Calculated properties

With r²SCAN ΔSCF on r²SCAN+rVV10 geometries, we obtain for a surface Ru atom (bonded to 9 Ru, and to S of the adsorbate; level with the adsorbate-free surface's top heavy atom) beside reacted H2S (split into S (on Ru) and 2 × H (on Ru)) on adsorbate-free Ru (0001) facet (at a coverage of 0.99/nm²) (remark: other products may be lower) a Ru 3d5/2 binding energy (referenced to the Fermi level, calibrated to one measured line) of 279.76 eV, a Ru 3d5/2 core-level shift with respect to the substrate line of -0.23 eV, a ΔBE_initial(Ru 3d5/2) vs. substrate peak of -0.19 eV and a ΔBE_final(Ru 3d5/2) vs. substrate peak of -0.04 eV.